Simulation summary

## amorphous InGaZnO4 quenched at 3 K/ps, Zn atom (bonded to 4 O; 1.80 Å from the defect) at an O vacancy (charge +2; the missing O was bonded to 1 In, 1 Ga and 2 Zn; nearest metals Zn at 1.8 Å, Zn at 1.8 Å, Ga at 2.7 Å, In at 3.0 Å and Zn at 3.0 Å)
LAK on r2SCAN geometries results
remark: such values missed their lab check; a learned potential made the glass; includes a lasting rearrangement of the glass
electric quadrupole interaction constant C_Q(⁶⁷Zn): 16.0 MHz